{"compound": "Al3NiCo2", "space_group": "P-3m1, No. 164", "method": "PET-OMat-S (machine-learned potential)", "NiAl–CoAl mixing energy (Pm-3m endmembers as reference) [meV atom⁻¹]": 23.05}